{"compound": "cubic Sc6TiS8 (scandium titanium sulfide)", "space_group": "Fm-3m", "method": "r2SCAN", "net spin moment [μB per atom]": 0.00}
{"compound": "monoclinic CuCoSe4 (copper cobalt selenide)", "space_group": "P2/m", "method": "r2SCAN", "net spin moment [μB per atom]": 0.00}
{"compound": "rhombohedral Ac2Rh intermetallic", "space_group": "R-3m", "method": "r²SCAN+rVV10", "net spin moment [μB per atom]": 0.10}
{"compound": "monoclinic Mn2P5O15", "space_group": "P2/c", "method": "r²SCAN+U", "net spin moment [μB per atom]": 0.41}
{"compound": "tetragonal La4Ag3 intermetallic", "space_group": "I4/mmm", "method": "r2SCAN", "net spin moment [μB per atom]": 0.31}
{"compound": "orthorhombic Ba8Mn8O23 (barium manganese oxide)", "space_group": "Amm2", "method": "r²SCAN+U", "net spin moment [μB per atom]": 0.00}
{"compound": "monoclinic Cs3AgCa2F9 (cesium silver calcium fluoride)", "space_group": "C2/m", "method": "r2SCAN", "net spin moment [μB per atom]": 0.07}
{"compound": "orthorhombic BeNiPdO4 (beryllium nickel palladium oxide)", "space_group": "Imma", "method": "r²SCAN+U", "net spin moment [μB per atom]": 0.00}
{"compound": "hexagonal RbVBr3 (rubidium vanadium bromide)", "space_group": "P6_3cm", "method": "r²SCAN+U+rVV10", "net spin moment [μB per atom]": 0.00}
{"compound": "cubic Cr4RhIr intermetallic", "space_group": "F-43m", "method": "r2SCAN", "net spin moment [μB per atom]": 0.00}
{"compound": "monoclinic Nb2Cr3B4 (niobium chromium boride)", "space_group": "P2_1/c", "method": "r2SCAN", "net spin moment [μB per atom]": 0.00}
{"compound": "hexagonal CoV4S8 (cobalt vanadium sulfide)", "space_group": "P6_3/mmc", "method": "r2SCAN", "net spin moment [μB per atom]": 0.00}